When the (110) surface of AlSb (space group F-43m) (19.8 Å film) is calculated with DFT (LDA), the CBM depth below vacuum is 4.36 eV. In experiments on it, the electron affinity is 3.6 eV (single crystal, (110) face, 300 K).

When the point defect Ti_Sc (4-fold site) in monoclinic ScAlO3 (scandium aluminate) (space group Cm) (25% Ti) is calculated with mBJ, the M_tot per cell is 1 Bohr magnetons and the largest local spin magnetic moment μ_spin is 0.830 Bohr magnetons.

We ran SevenNet-l3i5 (machine-learned potential) on the (110) surface plane of orthorhombic FeNi3B2 (space group Fmm2) (3.6 Å film) and found that its surface energy per unit area is 2.15 J/m^2.

When a neutral In vacancy in InGa2AlO6 (space group R3) (40-atom cell, from the pure elements) is calculated with PET-OMat-S+D3(BJ) (machine-learned potential), the E_f is 7.95 eV.